First-principles data

[r²SCAN] K3BiHg2O6 (C2/m): r2SCAN gap without the coupling = 1.46 eV
[r²SCAN] C₁₀H₇F₃N₂O₂ (No. 4): r2SCAN gap without the coupling = 2.91 eV